Calculated properties

crystal; space group; system; functional; remark; result
Ba-Mg-Sn compound BaMg2Sn2; No. 129; (100) surface plane, t_film = 4.9 Å; r2SCAN+rVV10; -; surface energy 0.80 J/m2
Yb2InGe2 (ytterbium indium germanide); No. 127; Cd on the In site, site fraction 1/6; r2SCAN+SOC; doubtful: the average over energy may be far from the value at the Fermi level itself, and can even change the other way; density of states within about 0.4 eV of the Fermi level 3.905 states/eV per atom